Calculated properties

At the r2SCAN+U level, Ni₂P₂O₇ (P3̄1m, No. 162) shows a theoretical density of 3.75 g cm⁻³ and an energy relative to competing phases of 27 meV atom⁻¹. In experiments on Ni2P2O7 (β, C2/m), the density is 4.1698 g/cm³ (single crystal, 853 K, X-ray density, high-temperature Weissenberg X-ray).
According to r2SCAN+rVV10, Al₂O₃(CO₂) (P6₃/mmc, No. 194) has a mean atomic volume of 11 Å³/atom.
According to r²SCAN, La2Yb2Te5 (C2/m) has a formation energy per atom of -1.8 eV/atom.
At the r2SCAN+rVV10 level, KV₂Te₂ (I4/mmm, No. 139) shows a maximum local magnetic moment of 1.88 Bohr magnetons, a spontaneous magnetization of 0.00 T, an abs(P(E_F)) of 0.00 % and an energetic preference for ferromagnetism over the lowest-lying alternative ordering of -115 meV per magnetic atom.
According to r²SCAN, ZrNbSi₂ (Pbam, No. 55) has a mean atomic volume of 17 Å³/atom.
At the HSE level, double perovskite K₂NaAlH₆ shows a computed min. direct gap of 3.93 eV.
At the r²SCAN level, La2PtGe2 (I41/amd) shows a theoretical density of 8.25 g cm⁻³, an energy relative to competing phases of 30 meV atom⁻¹, an atomization energy per atom of 5.34 eV/atom and a N(E_F) of 0.39 per eV per atom.
At the r2SCAN+rVV10 level, MgS₂O₆F₂ (P3̄, No. 147) shows a modulus of rigidity of 19 GPa and a Young's modulus of 44 GPa.
According to r²SCAN, Mn₄Ir₃Al (P4/mmm, No. 123) has a mean atomic volume of 14 Å³/atom.
According to RPBE, BaMg₂P₂ (I4/mmm, No. 139) (compare: structure) has a RPBE equilibrium volume of 25.10 Å³/atom and a formation energy computed using the RPBE functional of -0.909 eV/atom.
At the r2SCAN+U+rVV10 level, TiSbO₂ (Pm, No. 6) shows a mean atomic volume of 16 Å³/atom.
At the r²SCAN level, SrTiNb2N5 (C2/m) shows a formation energy per atom of -1.4 eV/atom.
According to HSE, Ag₄RuO₅ (P1̄, No. 2) has a formation energy per atom of -0.3 eV/atom.
According to r2SCAN+rVV10, Cu₂CrV₃S₈ (R3̄m, No. 166) has a maximum local magnetic moment of 2.73 Bohr magnetons, a spontaneous magnetization of 0.35 T, an abs(P(E_F)) of 93 % and an energetic preference for ferromagnetism over the lowest-lying alternative ordering of 24 meV per magnetic atom.
At the r²SCAN level, Au₃IrOF₄ (P1̄, No. 2) shows a net magnetic moment μ of 0.0 μB per atom.
At the r2SCAN+U level, Li₈Mn₃Si₄O₁₅ (Cmc2₁, No. 36) shows a maximum local magnetic moment of 3.87 Bohr magnetons, a spontaneous magnetization of 0.00 T and an energetic preference for ferromagnetism over the lowest-lying alternative ordering of -175.5 meV per magnetic atom.
At the r2SCAN+U level, Mg₂(CO₃)F₂ (C2/c, No. 15) shows a net magnetic moment μ of 0.0 μB per atom.
According to r²SCAN, Ba₃Y₂P₄ (P2₁/m, No. 11) has a theoretical density of 4.38 g cm⁻³, an energy relative to competing phases of 81 meV atom⁻¹, an atomization energy per atom of 4.54 eV/atom and a N(E_F) of 0.06 per eV per atom.
At the r2SCAN+rVV10 level, Ti₂AuZnSb₃ (Aem2, No. 39) shows a maximum local magnetic moment of 0.54 Bohr magnetons, a spontaneous magnetization of 0.00 T and an abs(P(E_F)) of 0.00 %.
At the r²SCAN level, Ti₂MoTe₄ (C2/m, No. 12) shows a computed band gap E_g of 0.0 eV.
According to a learned potential, on a structure that the potential relaxed and DFT didn't, HgCd₂As₂ (P4₂/nmc, No. 137) has a MLIP-relaxed volume (no DFT relaxation) of 25.17 Å³/atom, a MLFF formation energy E_form of the MLFF-optimised structure without DFT re-optimisation of -0.001 eV/atom and a MLIP energy above competing phases (MLIP-relaxed structure, no DFT relaxation) of 96 meV atom⁻¹.
At the PBEsol+DMFT at 600 K with a fixed double counting, paramagnetic level, NiTi₂N₃ (C2/m, No. 12) (double counting: fixed, bands: pbesol, kelvin: 600) shows an E_g (DMFT, paramagnetic) of 0.3 eV, a maximum single-axis long-lived local moment of the paramagnetic phase from DMFT of 0.92 Bohr magnetons and a largest unscreened (instantaneous) local moment along one axis within DMFT of 1.35 Bohr magnetons.
According to GGA-PBEsol, NbFe2AlC2 (P63/mmc) has a modulus of rigidity of 90 GPa and a Young's modulus of 238 GPa.
At the r2SCAN+U level, MnScAlO₄ (R3m, No. 160) shows a net magnetization after relaxing the spin orientations of 0.00 T and a resultant moment per magnetic site with spin orientations relaxed of 0.00 Bohr magnetons.
At the r2SCAN+U level, LiNiRhO₄ (Imma, No. 74) shows a compression modulus of 114 GPa.
According to r²SCAN, BiRuTcO₆ (R3, No. 146) has a formation energy per atom of -1.2 eV/atom.
At the r²SCAN level, the (221) surface of Nb6NiAl (Pm-3) shows an E_vac − E_F of 3.9 eV.
At the diffusion Monte Carlo on cohesion (with LDA's fixed nodes) level, B₆S (Pmna, No. 53) shows a cohesive energy E_coh from diffusion quantum Monte Carlo of 5.90 eV/atom.
According to r²SCAN, the (111) surface of MnRhIr (P4/mmm) has an E_vac − E_F of 4.5 eV.
At the r2SCAN+rVV10 level, WOSe (P312, No. 149) shows a theoretical density of 9.38 g cm⁻³, an energy relative to competing phases of 42 meV atom⁻¹ and an atomization energy per atom of 5.99 eV/atom.
At the r2SCAN+rVV10 level, Ti3PtP2 (Cmcm) shows a formation energy per atom of -1.1 eV/atom.
At the r2SCAN+rVV10 level, Ag2Be2SnS5 (P21) shows a formation energy per atom of -0.6 eV/atom.